Relaxed structures from a DFT study of (CH3)3CNH2 adsorbed on Mo(110) precovered with 1.1 PhMe per nm²

They can include metastable forms and reference structures, such as a clean host or a free molecule. Learned potentials proposed many of the starting structures, and made any amorphous part.

A slab (C18H27Mo100N), relaxed in rev-vdW-DF2 with the first 50 atoms held:
146
Lattice="13.6343 0 0 -4.5448 12.8545 0 0 0 25" pbc="T T F"
Mo 0 0 6
Mo 2.727 0 6
Mo 5.454 0 6
Mo 8.181 0 6
Mo 10.907 0 6
Mo -0.909 2.571 6
Mo 1.818 2.571 6
Mo 4.545 2.571 6
Mo 7.272 2.571 6
Mo 9.998 2.571 6
Mo -1.818 5.142 6
Mo 0.909 5.142 6
Mo 3.636 5.142 6
Mo 6.363 5.142 6
Mo 9.089 5.142 6
Mo -2.727 7.713 6
Mo 0 7.713 6
Mo 2.727 7.713 6
Mo 5.454 7.713 6
Mo 8.181 7.713 6
Mo -3.636 10.284 6
Mo -0.909 10.284 6
Mo 1.818 10.284 6
Mo 4.545 10.284 6
Mo 7.272 10.284 6
Mo 0.909 1.286 8.226
Mo 3.636 1.286 8.226
Mo 6.363 1.286 8.226
Mo 9.089 1.286 8.226
Mo 11.816 1.286 8.226
Mo 0 3.856 8.226
Mo 2.727 3.856 8.226
Mo 5.454 3.856 8.226
Mo 8.181 3.856 8.226
Mo 10.907 3.856 8.226
Mo -0.909 6.427 8.226
Mo 1.818 6.427 8.226
Mo 4.545 6.427 8.226
Mo 7.272 6.427 8.226
Mo 9.999 6.427 8.226
Mo -1.818 8.998 8.226
Mo 0.909 8.998 8.226
Mo 3.636 8.998 8.226
Mo 6.363 8.998 8.226
Mo 9.089 8.998 8.226
Mo -2.727 11.569 8.226
Mo 0 11.569 8.226
Mo 2.727 11.569 8.226
Mo 5.454 11.569 8.226
Mo 8.181 11.569 8.226
Mo -0.907 2.575 10.443
Mo 4.544 2.572 10.441
Mo 6.364 5.141 10.436
Mo -0.001 7.707 10.447
Mo 2.722 7.718 10.447
Mo 8.187 7.71 10.439
Mo -3.625 10.293 10.446
Mo 4.542 10.291 10.446
Mo -1.825 12.844 10.444
Mo 3.64 12.852 10.441
Mo 6.366 12.851 10.449
Mo 5.443 0.008 10.471
Mo 13.614 0.017 10.475
Mo 1.825 2.554 10.456
Mo 7.268 2.583 10.474
Mo 10.021 2.556 10.456
Mo 0.923 5.128 10.457
Mo 3.655 5.141 10.46
Mo 9.067 5.141 10.454
Mo 11.797 5.16 10.458
Mo -2.733 7.732 10.454
Mo 5.456 7.704 10.478
Mo -0.902 10.279 10.47
Mo 1.818 10.285 10.455
Mo 7.28 10.275 10.467
Mo 6.424 1.249 12.61
Mo 0.886 1.315 12.578
Mo 9.082 1.275 12.574
Mo 8.228 3.839 12.585
Mo 10.94 3.848 12.557
Mo -0.009 3.873 12.579
Mo -0.887 6.427 12.587
Mo 4.502 6.445 12.579
Mo 1.794 6.457 12.586
Mo -1.801 8.98 12.592
Mo 0.918 8.997 12.61
Mo 3.627 9.005 12.609
Mo 6.304 9.026 12.603
Mo -2.729 11.569 12.562
Mo 0.01 11.551 12.596
Mo 2.72 11.563 12.598
Mo 5.447 11.565 12.597
Mo 8.171 11.582 12.569
Mo 3.64 1.292 12.691
Mo 2.696 3.874 12.736
Mo 5.434 3.853 12.666
Mo 7.291 6.43 12.664
Mo 10.026 6.417 12.747
Mo 9.091 8.987 12.686
Mo 11.821 1.257 12.762
C 5.22 2.084 14.583
C 7.483 8.162 14.618
C 2.778 2.281 14.828
C 8.526 5.923 14.797
C 7.332 6.727 14.845
C 9.944 7.963 14.837
C 3.937 1.419 14.868
H 6.113 1.467 14.85
C 5.386 3.516 14.855
C 2.886 3.731 14.923
C 4.207 4.325 14.873
C 9.871 6.501 14.922
H 6.591 8.776 14.88
C 8.773 8.795 14.868
N 11.627 1.52 15.074
H 10.729 2.029 15.099
H 8.443 4.878 15.131
H 1.829 1.846 15.171
H 12.346 2.243 15.223
H 4.288 5.366 15.21
H -2.749 8.408 15.187
H 6.245 11.735 15.162
H 6.303 3.874 15.329
H 6.435 6.346 15.336
H 8.818 9.777 15.341
H 8.736 12.269 15.337
H 2.078 4.291 15.399
H 0.161 12.318 15.41
H 10.878 4.707 15.595
H -1.74 6.163 15.628
H -1.597 12.507 15.634
C 3.915 0.173 15.718
C 10.872 5.791 15.805
H 5.038 12.815 15.914
C 6.031 12.359 16.051
C 11.662 0.561 16.236
C 8.499 12.771 16.292
H 0.195 0.669 16.475
H 4.085 0.422 16.784
H 10.627 5.937 16.875
H 5.992 11.696 16.929
H 8.542 12.031 17.105
C 11.398 1.365 17.518
H 10.403 1.836 17.486
H 12.152 2.156 17.648
H 11.436 0.71 18.401

A slab (C18H27Mo100N), relaxed in rev-vdW-DF2 with the first 50 atoms held:
146
Lattice="13.6343 0 0 -4.5448 12.8545 0 0 0 25" pbc="T T F"
Mo 0 0 6
Mo 2.727 0 6
Mo 5.454 0 6
Mo 8.181 0 6
Mo 10.907 0 6
Mo -0.909 2.571 6
Mo 1.818 2.571 6
Mo 4.545 2.571 6
Mo 7.272 2.571 6
Mo 9.998 2.571 6
Mo -1.818 5.142 6
Mo 0.909 5.142 6
Mo 3.636 5.142 6
Mo 6.363 5.142 6
Mo 9.089 5.142 6
Mo -2.727 7.713 6
Mo 0 7.713 6
Mo 2.727 7.713 6
Mo 5.454 7.713 6
Mo 8.181 7.713 6
Mo -3.636 10.284 6
Mo -0.909 10.284 6
Mo 1.818 10.284 6
Mo 4.545 10.284 6
Mo 7.272 10.284 6
Mo 0.909 1.286 8.226
Mo 3.636 1.286 8.226
Mo 6.363 1.286 8.226
Mo 9.089 1.286 8.226
Mo 11.816 1.286 8.226
Mo 0 3.856 8.226
Mo 2.727 3.856 8.226
Mo 5.454 3.856 8.226
Mo 8.181 3.856 8.226
Mo 10.907 3.856 8.226
Mo -0.909 6.427 8.226
Mo 1.818 6.427 8.226
Mo 4.545 6.427 8.226
Mo 7.272 6.427 8.226
Mo 9.999 6.427 8.226
Mo -1.818 8.998 8.226
Mo 0.909 8.998 8.226
Mo 3.636 8.998 8.226
Mo 6.363 8.998 8.226
Mo 9.089 8.998 8.226
Mo -2.727 11.569 8.226
Mo 0 11.569 8.226
Mo 2.727 11.569 8.226
Mo 5.454 11.569 8.226
Mo 8.181 11.569 8.226
Mo -0.905 2.566 10.439
Mo 0.91 5.141 10.436
Mo 6.366 5.14 10.442
Mo 9.081 5.143 10.447
Mo 2.727 7.716 10.44
Mo 10.9 7.716 10.449
Mo -3.631 10.286 10.447
Mo 4.552 10.295 10.444
Mo 6.358 12.842 10.444
Mo 0.905 12.852 10.444
Mo 2.704 0.012 10.458
Mo 8.159 0.014 10.476
Mo 13.613 0 10.453
Mo 1.811 2.592 10.453
Mo 4.567 2.554 10.457
Mo 7.276 2.57 10.45
Mo 10.009 2.566 10.468
Mo -1.81 5.142 10.478
Mo 3.624 5.142 10.473
Mo 0.007 7.693 10.457
Mo 5.446 7.718 10.469
Mo 8.179 7.712 10.456
Mo -0.888 10.274 10.459
Mo 1.837 10.283 10.452
Mo 7.277 10.279 10.47
Mo 3.655 1.258 12.556
Mo 9.075 1.288 12.569
Mo 2.758 3.814 12.585
Mo 5.459 3.869 12.575
Mo 8.181 3.865 12.596
Mo 10.861 3.902 12.604
Mo 4.594 6.381 12.613
Mo 7.274 6.44 12.601
Mo 9.989 6.435 12.61
Mo -0.94 6.465 12.582
Mo -1.854 9.015 12.586
Mo 6.382 8.995 12.593
Mo 9.092 8.991 12.611
Mo -2.722 11.551 12.584
Mo -0.019 11.571 12.581
Mo 2.692 11.578 12.573
Mo 5.456 11.568 12.566
Mo 8.203 11.559 12.592
Mo 0.927 1.262 12.747
Mo 11.829 1.288 12.685
Mo 0.004 3.836 12.662
Mo 1.819 6.446 12.665
Mo 0.888 9.018 12.744
Mo 3.625 8.998 12.678
Mo 6.391 1.29 12.762
C 12.07 3.078 14.618
C 3.376 7.192 14.617
C 13.077 0.824 14.836
C 0.895 2.839 14.796
C -0.261 3.697 14.844
C 2.071 6.583 14.849
C 0.918 7.444 14.803
C 2.381 9.451 14.827
C 0.797 1.379 14.922
C 11.903 1.651 14.868
H 11.194 3.715 14.88
H 4.251 6.555 14.882
C 3.552 8.62 14.859
C 1.022 8.904 14.919
N 6.08 1.377 15.073
H 5.291 2.043 15.102
H 1.853 3.266 15.13
H -0.041 7.023 15.138
H 5.653 0.451 15.22
H 8.251 3.096 15.171
H 2.492 10.487 15.173
H 8.426 12.642 15.186
H 8.641 0.581 15.319
H 10.992 1.281 15.342
H -0.201 4.671 15.335
H 2.004 5.606 15.332
H 4.466 8.985 15.332
H 2.825 1.023 15.591
H -1.004 9.267 15.607
H 0.027 10.708 15.594
H -2.756 12.436 15.624
C 1.801 0.67 15.802
C 0.022 9.623 15.796
H 6.813 3.832 15.933
C 7.593 3.066 16.061
C 6.993 1.673 16.235
C 8.088 0.611 16.276
H 3.121 12.46 16.445
H 1.583 0.85 16.873
H 8.2 3.331 16.94
H 0.254 9.466 16.868
H 8.796 0.825 17.09
C 6.153 1.619 17.519
H 5.357 2.38 17.499
H 5.684 0.629 17.64
H 6.781 1.808 18.402

A slab (C18H27Mo100N), relaxed in rev-vdW-DF2 with the first 50 atoms held:
146
Lattice="13.6343 0 0 -4.5448 12.8545 0 0 0 25" pbc="T T F"
Mo 0 0 6
Mo 2.727 0 6
Mo 5.454 0 6
Mo 8.181 0 6
Mo 10.907 0 6
Mo -0.909 2.571 6
Mo 1.818 2.571 6
Mo 4.545 2.571 6
Mo 7.272 2.571 6
Mo 9.998 2.571 6
Mo -1.818 5.142 6
Mo 0.909 5.142 6
Mo 3.636 5.142 6
Mo 6.363 5.142 6
Mo 9.089 5.142 6
Mo -2.727 7.713 6
Mo 0 7.713 6
Mo 2.727 7.713 6
Mo 5.454 7.713 6
Mo 8.181 7.713 6
Mo -3.636 10.284 6
Mo -0.909 10.284 6
Mo 1.818 10.284 6
Mo 4.545 10.284 6
Mo 7.272 10.284 6
Mo 0.909 1.286 8.226
Mo 3.636 1.286 8.226
Mo 6.363 1.286 8.226
Mo 9.089 1.286 8.226
Mo 11.816 1.286 8.226
Mo 0 3.856 8.226
Mo 2.727 3.856 8.226
Mo 5.454 3.856 8.226
Mo 8.181 3.856 8.226
Mo 10.907 3.856 8.226
Mo -0.909 6.427 8.226
Mo 1.818 6.427 8.226
Mo 4.545 6.427 8.226
Mo 7.272 6.427 8.226
Mo 9.999 6.427 8.226
Mo -1.818 8.998 8.226
Mo 0.909 8.998 8.226
Mo 3.636 8.998 8.226
Mo 6.363 8.998 8.226
Mo 9.089 8.998 8.226
Mo -2.727 11.569 8.226
Mo 0 11.569 8.226
Mo 2.727 11.569 8.226
Mo 5.454 11.569 8.226
Mo 8.181 11.569 8.226
Mo -0.904 2.566 10.438
Mo 0.91 5.141 10.436
Mo 6.366 5.14 10.442
Mo 9.081 5.143 10.447
Mo 2.727 7.716 10.44
Mo 10.9 7.716 10.449
Mo -3.631 10.286 10.447
Mo 4.552 10.295 10.443
Mo 6.358 12.842 10.444
Mo 0.905 12.852 10.444
Mo 2.704 0.012 10.458
Mo 8.16 0.014 10.476
Mo 13.614 0 10.453
Mo 1.811 2.592 10.454
Mo 4.567 2.554 10.457
Mo 7.276 2.57 10.45
Mo 10.009 2.566 10.467
Mo -1.81 5.142 10.478
Mo 3.624 5.142 10.473
Mo 0.007 7.693 10.457
Mo 5.446 7.718 10.469
Mo 8.18 7.713 10.456
Mo -0.888 10.274 10.459
Mo 1.837 10.283 10.452
Mo 7.277 10.279 10.469
Mo 3.656 1.258 12.557
Mo 9.076 1.288 12.568
Mo 2.758 3.814 12.585
Mo 5.46 3.869 12.575
Mo 8.181 3.865 12.596
Mo 10.862 3.902 12.603
Mo 4.594 6.381 12.613
Mo 7.274 6.44 12.601
Mo 9.99 6.435 12.61
Mo -0.939 6.465 12.582
Mo -1.854 9.015 12.586
Mo 6.382 8.995 12.593
Mo 9.092 8.992 12.611
Mo -2.721 11.551 12.584
Mo -0.018 11.572 12.582
Mo 2.692 11.578 12.574
Mo 5.456 11.568 12.566
Mo 8.203 11.559 12.592
Mo 0.928 1.262 12.747
Mo 11.829 1.288 12.685
Mo 0.004 3.836 12.662
Mo 1.819 6.446 12.665
Mo 0.888 9.018 12.744
Mo 3.625 8.998 12.678
Mo 6.392 1.29 12.763
C 12.068 3.078 14.618
C 3.375 7.193 14.617
C 13.075 0.823 14.836
C 0.893 2.84 14.797
C -0.263 3.697 14.844
C 2.071 6.583 14.849
C 0.918 7.444 14.803
C 2.38 9.452 14.825
C 0.795 1.379 14.922
C 11.901 1.65 14.867
H 11.192 3.714 14.88
H 4.25 6.556 14.882
C 3.551 8.621 14.859
C 1.021 8.904 14.918
N 6.091 1.389 15.076
H 5.325 2.081 15.107
H 1.85 3.266 15.132
H -0.041 7.023 15.138
H 5.633 0.478 15.226
H 8.331 3.016 15.157
H 2.491 10.488 15.171
H 8.424 12.642 15.186
H 8.616 0.485 15.329
H 10.99 1.28 15.341
H -0.204 4.671 15.335
H 2.004 5.606 15.332
H 4.465 8.986 15.332
H 2.823 1.025 15.593
H -1.005 9.267 15.607
H 0.027 10.709 15.593
H -2.757 12.436 15.624
C 1.799 0.67 15.802
C 0.021 9.623 15.796
H 6.932 3.819 15.923
C 7.678 3.019 16.051
C 7.018 1.655 16.235
C 8.065 0.546 16.284
H 3.054 12.418 16.463
H 1.581 0.85 16.874
H 8.301 3.261 16.925
H 0.253 9.466 16.868
H 8.782 0.735 17.097
C 6.177 1.649 17.52
H 5.415 2.444 17.494
H 5.665 0.682 17.65
H 6.813 1.817 18.401

A slab (C18H27Mo100N), relaxed in rev-vdW-DF2 with the first 50 atoms held:
146
Lattice="13.6343 0 0 -4.5448 12.8545 0 0 0 25" pbc="T T F"
Mo 0 0 6
Mo 2.727 0 6
Mo 5.454 0 6
Mo 8.181 0 6
Mo 10.907 0 6
Mo -0.909 2.571 6
Mo 1.818 2.571 6
Mo 4.545 2.571 6
Mo 7.272 2.571 6
Mo 9.998 2.571 6
Mo -1.818 5.142 6
Mo 0.909 5.142 6
Mo 3.636 5.142 6
Mo 6.363 5.142 6
Mo 9.089 5.142 6
Mo -2.727 7.713 6
Mo 0 7.713 6
Mo 2.727 7.713 6
Mo 5.454 7.713 6
Mo 8.181 7.713 6
Mo -3.636 10.284 6
Mo -0.909 10.284 6
Mo 1.818 10.284 6
Mo 4.545 10.284 6
Mo 7.272 10.284 6
Mo 0.909 1.286 8.226
Mo 3.636 1.286 8.226
Mo 6.363 1.286 8.226
Mo 9.089 1.286 8.226
Mo 11.816 1.286 8.226
Mo 0 3.856 8.226
Mo 2.727 3.856 8.226
Mo 5.454 3.856 8.226
Mo 8.181 3.856 8.226
Mo 10.907 3.856 8.226
Mo -0.909 6.427 8.226
Mo 1.818 6.427 8.226
Mo 4.545 6.427 8.226
Mo 7.272 6.427 8.226
Mo 9.999 6.427 8.226
Mo -1.818 8.998 8.226
Mo 0.909 8.998 8.226
Mo 3.636 8.998 8.226
Mo 6.363 8.998 8.226
Mo 9.089 8.998 8.226
Mo -2.727 11.569 8.226
Mo 0 11.569 8.226
Mo 2.727 11.569 8.226
Mo 5.454 11.569 8.226
Mo 8.181 11.569 8.226
Mo -0.907 2.575 10.443
Mo 4.544 2.572 10.441
Mo 6.364 5.141 10.436
Mo -0.001 7.707 10.448
Mo 2.722 7.718 10.447
Mo 8.187 7.71 10.439
Mo -3.625 10.293 10.445
Mo 4.542 10.291 10.446
Mo -1.825 12.844 10.444
Mo 3.639 12.852 10.441
Mo 6.366 12.851 10.449
Mo 5.443 0.008 10.471
Mo 13.615 0.017 10.475
Mo 1.825 2.554 10.456
Mo 7.268 2.582 10.474
Mo 10.022 2.556 10.456
Mo 0.923 5.128 10.457
Mo 3.655 5.141 10.46
Mo 9.067 5.141 10.454
Mo 11.797 5.16 10.458
Mo -2.733 7.732 10.454
Mo 5.456 7.703 10.478
Mo -0.902 10.279 10.47
Mo 1.818 10.285 10.455
Mo 7.28 10.275 10.467
Mo 6.424 1.249 12.61
Mo 0.886 1.315 12.578
Mo 9.081 1.274 12.573
Mo 8.228 3.839 12.585
Mo 10.939 3.848 12.557
Mo -0.009 3.873 12.579
Mo -0.887 6.427 12.587
Mo 4.502 6.445 12.579
Mo 1.794 6.457 12.586
Mo -1.801 8.98 12.592
Mo 0.918 8.997 12.61
Mo 3.627 9.005 12.609
Mo 6.305 9.026 12.602
Mo -2.729 11.569 12.562
Mo 0.01 11.552 12.596
Mo 2.72 11.563 12.598
Mo 5.447 11.565 12.597
Mo 8.172 11.582 12.568
Mo 3.64 1.292 12.691
Mo 2.696 3.874 12.736
Mo 5.434 3.853 12.666
Mo 7.291 6.43 12.664
Mo 10.026 6.417 12.747
Mo 9.091 8.987 12.685
Mo 11.821 1.257 12.762
C 5.221 2.086 14.583
C 7.484 8.165 14.618
C 2.779 2.281 14.828
C 8.526 5.926 14.798
C 7.333 6.731 14.845
C 9.945 7.965 14.836
C 3.938 1.421 14.868
H 6.115 1.47 14.85
C 5.387 3.518 14.855
C 2.886 3.732 14.923
C 4.207 4.327 14.872
C 9.871 6.503 14.922
H 6.593 8.78 14.88
C 8.775 8.797 14.868
N 11.612 1.518 15.075
H 10.699 1.999 15.097
H 8.442 4.881 15.133
H 1.831 1.847 15.17
H 12.309 2.262 15.225
H 4.288 5.368 15.209
H -2.747 8.409 15.186
H 6.325 11.708 15.154
H 6.303 3.877 15.329
H 6.435 6.35 15.336
H 8.821 9.78 15.341
H 2.079 4.292 15.399
H 0.163 12.32 15.411
H 8.799 12.332 15.352
H 10.877 4.708 15.596
H -1.74 6.163 15.628
H -1.594 12.508 15.635
C 3.917 0.174 15.719
C 10.872 5.792 15.805
H 5.077 12.736 15.911
C 6.087 12.318 16.047
C 11.674 0.562 16.238
C 8.536 12.826 16.305
H 0.199 0.755 16.494
H 4.087 0.425 16.785
H 10.627 5.939 16.875
H 6.073 11.651 16.922
H 8.601 12.088 17.119
C 11.37 1.355 17.517
H 10.357 1.788 17.477
H 12.092 2.176 17.652
H 11.426 0.703 18.401
